DFT results

CsSrH2F (P4/mmm), +3% isotropic strain within the (001) plane | r2SCAN+D3(BJ) (remark: without LO-TO splitting) | maximum zone-center phonon frequency (no LO-TO splitting) 949 cm^-1